Crystal	Space group	System	Method	Result
LaIr	P6₃/mmc	-	r2SCAN	density of states within about 0.2 eV of the Fermi energy 0.355 states/eV per atom; average Fermi velocity 4.874 10⁵ m/s
PtCu₂Al (010)	C2/m	4.2 Å film	r2SCAN	density of states within about 0.2 eV of the Fermi energy 0.651 states/eV per atom
CuTiGe (112̄0)	P6₃mc	8.1 Å film	HSE06	density of states within about 0.2 eV of the Fermi energy 0.474 states/eV per atom
Pd₃Ag (0001)	P6₃/mmc	6.9 Å film	PBEsol	density of states within about 0.2 eV of the Fermi energy 1.436 states/eV per atom